Simulation summary

LuGe2NbO8 [I-4, no. 82] / rMS-RPBEl / average volume per atom: 10.7 A^3/atom
MgAgPdAu [Pmmm, no. 47] / rMS-RPBEl / density of states N(E) averaged over approximately EF ± 0.2 eV: 0.202 states/eV per atom / Fermi velocity averaged over the Fermi surface: 9.028 10⁵ m/s
TiIrCu [I4mm, no. 107] / DFT-PBEsol (remark: without LO-TO splitting) / highest optical phonon frequency at Γ: 264 cm^-1
Cd2ZnSeTeS [Cc, no. 9] / DFT-HSE06 / mean interatomic distance between tellurium and its 4 nearest neighbouring atoms: 2.785 Å / mean interatomic distance between sulfur and its 4 nearest neighbouring atoms: 2.510 Å